{"formula": "ZrTiSi", "sg": "I4/mmm", "case": "(001) surface, 14.7 Å film", "xc": "r²SCAN+SOC", "average DOS within approximately ±0.2 eV of the Fermi level [states/eV per atom]": 1.029}
{"formula": "monoclinic Ge₂Si", "sg": "No. 8", "case": "Ga_Si center (site 2 of 4), dopant: Ga, 6.25%", "xc": "DFT-r2SCAN", "unit cell dimension a [angstrom]": 20.48, "cell parameter along the b axis [angstrom]": 3.932, "cell parameter along the c axis [angstrom]": 6.506, "⟨d⟩ from the doped site to its 4 NNs [angstrom]": 2.413, "volume change per atom [%]": 0.181}
{"formula": "tetragonal Co₃Fe₄", "sg": "No. 139", "case": "(100) surface plane, thickness t = 7.0 Å", "xc": "MACE-MPA-0 (machine-learned potential)", "E_surf [J/m^2]": 2.7}
{"formula": "monoclinic Ga₂Cu₄LaCa₂", "sg": "No. 12", "case": "Vac_Cu⁰ center (10-fold site), calculated in a cell of 27 atoms", "xc": "DFT-HSE06", "average DOS within approximately ±0.4 eV of the Fermi level [states/eV per atom]": 0.448}